DFT results

r2SCAN run on SrRuO₃ (Imma) finished: volumetric mass density = 6.447 g/cm³, average nearest-neighbour interatomic distance = 2.088 Å, a-axis lattice constant = 5.535 Å, b = 7.825 Å, c = 5.630 Å, average distance between Ru and its 6 nearest neighbours = 1.990 Å; vs experiment: SrRuO3 (orthorhombic, Pnma): density = 6.484 g/cm³
PBEsol run on Mn₂Pt₁₀AsP (I4/mmm) finished: volumetric mass density = 16.97 g/cm³, average nearest-neighbour interatomic distance = 2.540 Å, a-axis lattice constant = 5.540 Å, c = 13.82 Å, average distance between P and its 8 nearest neighbours = 2.445 Å, average distance between As and its 8 nearest neighbours = 2.489 Å
r2SCAN run on Mg₄CdBeS₃Te₃ (Cm) finished: volumetric mass density = 3.683 g/cm³, average nearest-neighbour interatomic distance = 2.439 Å, a-axis lattice constant = 15.86 Å, b = 4.248 Å, c = 9.651 Å, ∠(a, c) of the conventional cell = 104.6 degrees
r2SCAN run on TiCu₂Ni₃ (Imm2) finished: volumetric mass density = 8.237 g/cm³, average nearest-neighbour interatomic distance = 2.432 Å, a-axis lattice constant = 4.614 Å, b = 4.680 Å, c = 6.554 Å, average distance between Cu and its 6 nearest neighbours = 2.316 Å
r2SCAN run on ordered Pt₃Si₀.₇₅Ge₀.₂₅ (Cm) finished: volumetric mass density = 17.23 g/cm³, average nearest-neighbour interatomic distance = 2.397 Å, a-axis lattice constant = 7.906 Å, b = 7.865 Å, c = 7.752 Å, ∠(a, c) of the conventional cell = 92.40 degrees
r2SCAN run on Ba₂CuPd₅O₈ (P4̄m2) finished: volumetric mass density = 7.848 g/cm³, average nearest-neighbour interatomic distance = 2.158 Å, a-axis lattice constant = 5.961 Å, c = 5.944 Å, average distance between Cu and its 4 nearest neighbours = 2.092 Å, average distance between Pd and its 4 nearest neighbours = 2.108 Å
PBEsol run on CdAtCl (C2) finished: volumetric mass density = 5.115 g/cm³, average nearest-neighbour interatomic distance = 2.617 Å, average distance between At and its 2 nearest neighbours = 2.843 Å, average distance between Cl and its 2 nearest neighbours = 2.505 Å
r2SCAN run on Cu₂Ta₃NbSb₆ (Fmm2) finished: volumetric mass density = 10.47 g/cm³, average nearest-neighbour interatomic distance = 2.792 Å, a-axis lattice constant = 7.514 Å, b = 7.535 Å, c = 16.74 Å, average distance between Nb and its 9 nearest neighbours = 2.879 Å
PBEsol run on W₂Mo₂RuRhCo₁₀ (Imm2) finished: volumetric mass density = 12.10 g/cm³, average nearest-neighbour interatomic distance = 2.489 Å, a-axis lattice constant = 5.135 Å, b = 8.174 Å, c = 8.850 Å, average distance between Rh and its 12 nearest neighbours = 2.551 Å
r2SCAN run on Ta₂NbW₁₃ (Amm2) finished: volumetric mass density = 18.13 g/cm³, average nearest-neighbour interatomic distance = 2.751 Å, a-axis lattice constant = 6.382 Å, b = 9.035 Å, c = 9.036 Å, average distance between Ta and its 8 nearest neighbours = 2.784 Å
PBEsol run on RbNbI₄Cl₂ (P1̄) finished: volumetric mass density = 4.501 g/cm³, average nearest-neighbour interatomic distance = 2.687 Å, a-axis lattice constant = 6.214 Å, b = 6.922 Å, c = 7.069 Å, average distance between each Cl atom and its closest neighbour = 2.342 Å
r2SCAN run on NiCuAg5Zn (Pmmm) finished: volumetric mass density = 9.883 g/cm³, average nearest-neighbour interatomic distance = 2.745 Å, a-axis lattice constant = 3.806 Å, b = 5.651 Å, c = 5.680 Å, average distance between Cu and its 12 nearest neighbours = 2.763 Å
r2SCAN+rVV10 run on HfMoZrSnSe8 (P-1) finished: volumetric mass density = 6.242 g/cm³, average nearest-neighbour interatomic distance = 2.608 Å, a-axis lattice constant = 7.138 Å, b = 7.185 Å, c = 7.455 Å, average distance between Sn and its 6 nearest neighbours = 2.728 Å
HSE06+D3 run on HfTiZr2S8 (C2) finished: volumetric mass density = 4.165 g/cm³, average nearest-neighbour interatomic distance = 2.477 Å, a-axis lattice constant = 11.92 Å, b = 7.176 Å, c = 6.204 Å, ∠(a, c) of the conventional cell = 90.02 degrees
r2SCAN run on La₄Cu₄As₃P (Imm2) finished: volumetric mass density = 6.990 g/cm³, average nearest-neighbour interatomic distance = 2.626 Å, a-axis lattice constant = 4.117 Å, b = 17.22 Å, c = 7.140 Å, average distance between P and its 3 nearest neighbours = 2.326 Å
r2SCAN run on Hg₄PoTe₃ (Pm3̄m) finished: volumetric mass density = 10.04 g/cm³, average nearest-neighbour interatomic distance = 3.066 Å, a-axis lattice constant = 6.131 Å, average distance between Po and its 6 nearest neighbours = 3.066 Å, average distance between Te and its 6 nearest neighbours = 3.066 Å
r2SCAN run on GeSnSiC₃ (P1) finished: volumetric mass density = 5.449 g/cm³, average nearest-neighbour interatomic distance = 1.821 Å, a-axis lattice constant = 5.682 Å, b = 5.698 Å, c = 5.865 Å, average distance between Si and its 2 nearest neighbours = 1.917 Å
PBEsol run on RbNaCdTeSe (Ama2) finished: volumetric mass density = 4.404 g/cm³, average nearest-neighbour interatomic distance = 2.957 Å, a-axis lattice constant = 6.592 Å, b = 14.71 Å, c = 6.648 Å, average distance between Te and its 4 nearest neighbours = 2.979 Å
r2SCAN run on Zr₈Ga₃Co (P422) finished: volumetric mass density = 6.950 g/cm³, average nearest-neighbour interatomic distance = 2.764 Å, a-axis lattice constant = 6.664 Å, c = 5.369 Å, average distance between Co and its 10 nearest neighbours = 2.780 Å, average distance between Ga and its 10 nearest neighbours = 2.827 Å
r2SCAN+rVV10 run on PdNb₂Te₆ (C2/m) finished: volumetric mass density = 7.152 g/cm³, average nearest-neighbour interatomic distance = 2.718 Å, a-axis lattice constant = 13.72 Å, b = 3.577 Å, c = 11.26 Å, ∠(a, c) of the conventional cell = 117.3 degrees
r2SCAN+D3(BJ) run on Y6S3Te2Se4 (P1) finished: volumetric mass density = 4.616 g/cm³, average nearest-neighbour interatomic distance = 2.762 Å, a-axis lattice constant = 7.186 Å, b = 7.188 Å, c = 9.949 Å, average distance between Se and its 3 nearest neighbours = 2.893 Å
HSE06 run on MgZrO₃ (Pnma) finished: volumetric mass density = 4.771 g/cm³, average nearest-neighbour interatomic distance = 2.041 Å, a-axis lattice constant = 5.466 Å, b = 7.831 Å, c = 5.319 Å, average distance between Zr and its 6 nearest neighbours = 2.094 Å
PBEsol run on CrRh₃Pt₂ (Cm) finished: volumetric mass density = 15.21 g/cm³, average nearest-neighbour interatomic distance = 2.582 Å, a-axis lattice constant = 10.01 Å, b = 2.687 Å, c = 6.307 Å, ∠(a, c) of the conventional cell = 104.9 degrees
HSE06 run on Ga₄P₂SbAs (Pm) finished: volumetric mass density = 4.868 g/cm³, average nearest-neighbour interatomic distance = 2.412 Å, a-axis lattice constant = 6.597 Å, b = 4.003 Å, c = 6.942 Å, ∠(a, c) of the conventional cell = 90.04 degrees